{"compound": "Ta4CoSi", "space_group": "I422, #97", "method": "r2SCAN", "ρλ along the c-axis [10⁻¹⁶ Ω m²]": 13.23}
{"compound": "SiSn", "space_group": "P-6m2, #187", "system": "-2% biaxial strain in the (0001) plane", "method": "PBEsol", "strain energy Es [meV/atom]": 10.37, "half-trace of the in-plane stress tensor (compression negative) [GPa]": -3.181}